Simulation summary

Task: estimate the HISS result for HfZrTiTeS5 (P1).
Answer: calculated bandgap energy 1.3 eV

Experimentally, unstrained PbSe (NaCl type, Fm-3m) has a zone-centre TO phonon of 44 cm⁻¹ (77 K).
Task: estimate the N12 result for rock-salt lead selenide (Fm-3m) (-3.6% strain applied along the [111] axis) (remark: without LO-TO splitting).
Answer: ω_max(Γ) 43 cm-1

Q: What does LDA give for CaCo3SnGe (P-6m2)?
A: The near-Fermi-level density of states (DOS, window half-width ≈ 0.2 eV) is 0.979 states/eV per atom.

Task: estimate the MACE-MPA-0+D3(BJ) (machine-learned potential) result for AgNCO (Cmcm) (+1.6% biaxial strain in the (010) plane).
Answer: E(ε) − E(0) 0.714 meV per atom and average in-plane normal stress (+ tensile, − compressive) 0.441 GPa